Computed values

Task: estimate the r2SCAN+rVV10 result for K3LuAs2 in No. 72.
Answer: Bader partial charge averaged over K sites 0.75 e, Bader partial charge averaged over Lu sites 1.63 e and Bader partial charge averaged over As sites -1.94 e

Q: What does r²SCAN give for the terbium zirconium sulfide Tb<sub>2</sub>ZrS<sub>5</sub> in Pnma?
A: The Bader partial charge averaged over Tb sites is 1.96 e, the Bader partial charge averaged over Zr sites is 2.19 e and the Bader partial charge averaged over S sites is -1.22 e.

Q: What does r2SCAN+U give for F<sub>2</sub>GeO<sub>4</sub>V<sub>2</sub> in Pnma?
A: The Bader partial charge averaged over Ge sites is 2.50 e, the Bader partial charge averaged over V sites is 2.05 e, the Bader partial charge averaged over O sites is -1.27 e and the Bader partial charge averaged over F sites is -0.75 e.

Q: What does r²SCAN give for the scandium silver carbide Sc<sub>3</sub>AgC in Pm-3m?
A: The Bader partial charge averaged over Sc sites is 1.55 e, the Bader partial charge averaged over Ag sites is -2.27 e and the Bader partial charge averaged over C sites is -2.40 e.